Computed values

Within HSE06, a sheet of SrSnF₂I₂ (on the lattice of CaSnF2I2) (remark: doubtful) is found to have an electron affinity of 3.25 eV.
A sheet of ordered Ge₀.₅Sn₀.₅Se₂ (on the lattice of ZrSnSe4) was studied in HSE06, where its electron affinity equals 5.63 eV.
Within rev-vdW-DF2, a sheet of ordered In₀.₅Ga₀.₅Se (remark: doubtful) is found to have an electron affinity of 4.55 eV.
A sheet of MoTe₂ (molybdenum(IV) telluride) was studied in HSE03, where its electron affinity equals 3.57 eV.
A sheet of AlCl₃ (aluminum trichloride) (+1% biaxial strain in its plane) was studied in PBEsol, where its electron affinity equals 2.34 eV.
Within PBE, a sheet of ordered Sn₀.₅Ge₀.₅S₂ (+2% uniaxial strain in its plane, at right angles to a shortest lattice vector, other dimensions held) is found to have an electron affinity of 5.67 eV.
Within LDA, a sheet of ordered Mg₀.₅Zn₀.₅Cl₂ is found to have an electron affinity of 3.40 eV.
Within rev-vdW-DF2, a sheet of WSeTe (+1.2% biaxial strain in its plane) (remark: doubtful) is found to have an electron affinity of 4.21 eV.